Calculated properties

clean (100) surface of silicon with p(2×2) ordering of buckled dimers, C atom (in C6H15O3Si; bonded to 3 H and C; one of 3 alike) of reacted Si(OEt)4 (split into C6H15O3Si (on Si) and C2H5O (on Si)), 0.85 nm⁻² coverage by r2SCAN ΔSCF on r2SCAN+rVV10 geometries (remark: its lab check passed, but had no case like this; other products may be lower) → BE(C 1s) relative to E_vac of the surface prior to adsorption (single-line experimental calibration) 290.22 eV
amorphous InGaZnO_x (In/Ga/Zn molar ratio 1/2/1), O atom (bonded to 2 In and 1 Ga at 1.85 to 2.26 Å), no defects, quench #2 by LAK on r2SCAN geometries (remark: such values missed their lab check; a learned potential made the glass) → ¹⁷O NMR quadrupolar coupling parameter C_Q 3.30 MHz